r2SCAN+rVV10 gives cubic ThN (100) on orthorhombic SrGd2O4 (001) (remark: this method failed a lab check: work of separation) an interfacial work of separation of 1.00 J m⁻².